Computed values

[r2SCAN with HSE06 band edges] ZrO2 (#29), Al dopant on a Zr site (Al_Zr) (remark: further charges may be stable): (-/+) defect level above the top of the valence band = 1.22 eV, (-/+) defect level below the bottom of the conduction band = 4.27 eV
[HSE06] MgHgSe2 (#156), H interstitial defect (H_i): (0/+) defect level above the top of the valence band = 1.15 eV, donor ionization energy (0/+) = 0.00 eV
[PBE0] monoclinic HfO2 (#14), pair made of a Nb dopant on a Hf site and a F interstitial defect (Nb_Hf–F_i) (remark: Nb_Hf–F_i can rearrange into a lower defect): (0/+) defect level above the top of the valence band = 1.40 eV, acceptor ionization energy (-/0) = 4.33 eV, (2-/-) defect level above the top of the valence band = 5.05 eV
[HSE06] hexagonal La2O3 (#164), Y dopant on a La site (Y_La): (0/+) defect level above the top of the valence band = 0.43 eV, donor ionization energy (0/+) = 4.88 eV